DFT results

Compound & Method & Distance to the nearest Al atom (at the easiest hop's saddle) [Å] & Height above the clean surface's outermost atom (at the easiest hop's saddle) [Å] & Magnitude of its Hirshfeld spin moment (at the easiest hop's saddle) [μB] \\
\hline
single Al adatom on Al(111) under 3% biaxial compressive strain & r2SCAN+rVV10 & 2.65 & 2.11 & 0.00 \\